DFT results

* titanium orthosilicate (F-43m): MACE-MPA-0+D3(BJ) (machine-learned potential) frequency of the lowest Γ-point optical mode (negative values denote imaginary frequencies) -76.34 cm-1
* GaInP<sub>2</sub> (P3m1): GFN1-xTB (tight binding) frequency of the lowest Γ-point optical mode (negative values denote imaginary frequencies) 54.29 cm-1
* AuCl<sub>4</sub>Sc (C2/m), at 1.5 GPa: PET-MAD-S 1.6+D3(BJ) (machine-learned potential) frequency of the lowest Γ-point optical mode (negative values denote imaginary frequencies) -91.27 cm-1
* orthorhombic zinc monoantimonide, -2% uniaxial strain along [100]: GGA-PBEsol frequency of the lowest Γ-point optical mode (negative values denote imaginary frequencies) 34.07 cm-1
* zinc-blende ZnS (F-43m), +1% uniaxial strain along [111]: Stillinger-Weber (force field) frequency of the lowest Γ-point optical mode (negative values denote imaginary frequencies) 471.3 cm-1
* AlAuSe<sub>2</sub>, ultrathin sheet, +3% biaxial strain in its plane: GGA-PBE frequency of the lowest Γ-point optical mode (negative values denote imaginary frequencies) -70.01 cm-1
* zirconium disilicide (I4/mmm): r2SCAN meta-GGA frequency of the lowest Γ-point optical mode (negative values denote imaginary frequencies) 169.4 cm-1
* tin nitride (P31c): PET-MAD-S 1.6 (machine-learned potential) frequency of the lowest Γ-point optical mode (negative values denote imaginary frequencies) 66.38 cm-1